Calculated properties

| Formula | Symmetry | Method | E_f [eV atom⁻¹] | experiment |
|---|---|---|---|---|
| Cu₂ZrGeO₆ | C2/m | r2SCAN+U | -2.0 | - |
| PdPt₂Au | Cmmm | r2SCAN | 0.0 | - |
| Si2CO6 | I41/a | r2SCAN+rVV10 | -2.5 | - |
| La₂NbAg | P4/nmm | r2SCAN | -0.1 | - |
| V2WO7 | P21/c | r2SCAN+U+rVV10 | -2.3 | - |
| zircon-type PrVO₄ | - | HSE06 | -3.1 | - |
| Ni2SiO4 | Pnma | r2SCAN | -2.0 | formation enthalpy = -329.4 kcal/mol (298 K, from 800-1100 C equilibria, heat capacity assumed equal to Fe2SiO4, CO/CO2 equilibrium) |
| Fe₃GaO₆ | Pna2₁ | r2SCAN+U | -1.8 | - |
| Cu₉Nb₁₀F₆₀ | I4/m | r2SCAN+U | -2.9 | - |
| Ta₃Ni₄Sn₄ | I4̄2m | r2SCAN | -0.2 | - |
| Sc₂TiO₅ | Pmmn | r2SCAN+rVV10 | -3.7 | - |
| Fe₃SiC | Cmcm | PBEsol | -0.2 | - |
| CuZn₂FeO₄ | P3̄m1 | r2SCAN | -1.4 | - |
| YZrIrO₆ | P2₁/c | r2SCAN | -2.6 | - |
| LuVBi2 | P4/nmm | r2SCAN+rVV10 | -0.2 | - |
| beta-SnSe | Cmcm | r2SCAN+rVV10 | -0.5 | formation enthalpy = -94.5 kJ/mol (β, 298 K) |
| Ti₂SiC MAX phase | - | r2SCAN | -0.9 | - |
| Ag₃Sn₆As | Pm | r2SCAN | 0.0 | - |
| Ni₂FeO₃ | C2/c | r2SCAN+U | -1.3 | - |
| ZrF₄ | P2₁/c | r2SCAN | -4.0 | ZrF4 (C2/c): formation enthalpy = -445 kcal/mol (single crystal, 298 K) |
| α-MoSi2 | I4/mmm | r2SCAN | -0.5 | formation enthalpy = -31.48 kcal/mol (298 K) |
| NiPd₆InTe | P4/mmm | r2SCAN | -0.3 | - |
| Cu₂Ni₇O₁₂ | C2/m | r2SCAN+U | -0.9 | - |
| CaScCF | R3m | r2SCAN | -1.6 | - |